Task: estimate the HSE06 result for the complex formed by a silicon vacancy and zirconium on the silicon site in alpha-quartz SiO2 (in its lowest form at each charge) (remark: not checked against measurements).
Answer: relaxation volume (charge 0) 3.3 Å³, slope of the formation energy with tensile biaxial strain in the (001) plane (charge 0) -61 meV/%, slope of the formation energy with tensile strain under uniaxial stress along [100] (charge 0, minimum over orientations) -58 meV/% and slope of the formation energy with tensile strain under uniaxial stress along [100] (charge 0, maximum over orientations) -12 meV/%

Task: estimate the HSE06 at r²SCAN's lattice result for N on Al's site in wurtzite AlN (P63mc) (charge +3, Cs symmetry).
Answer: mean distance from N to 3 N neighbours (for the defect's N) 1.355 Å

Task: estimate the r2SCAN result for an O atom (bonded to 3 Ga; 3.75 Å from the defect) at interstitial H (charge -1; as H on metal; nearest metals Ga at 1.8 Å, In at 2.0 Å, In at 2.1 Å, Ga at 3.0 Å and Ga at 3.6 Å) in amorphous In-Ga oxide (In:Ga = 1:2) (remark: such values missed their lab check; a learned potential made the glass; usually not the lowest form at this charge).
Answer: quadrupole coupling C_Q of ¹⁷O 5.06 MHz and field-gradient asymmetry η 0.75

Q: What does r²SCAN+rVV10 give for a free-standing HfO2 slab (parent phase: polar orthorhombic Pca21, orientation: (101), cation layers: 8) (polar axis c, with 2 × (F⁻ added on the positive face and O replaced by F on the negative face) per 36 Å² cell) (remark: not checked against measurements; it may have no barrier to the lower form; only metastable)?
A: The mean bond length of F bound to 3 cations (inside the film) is 2.26 Å and the mean Bader charge of F bound to 3 cations (inside the film) is -0.80 e.